Simulation summary

r²SCAN predicts that PtAg (10-11) [No. 166] (4.8 Å slab) has a near-Fermi-level density of states (DOS, window half-width ≈ 0.2 eV) of 0.909 states/eV per atom. HSE03 predicts that AuAl8 (0 0 1) [No. 139] (6.0 Å slab) (remark: doubtful: it includes the strain energy of another functional's geometry) has a surface energy γ of 0.97 J/m^2.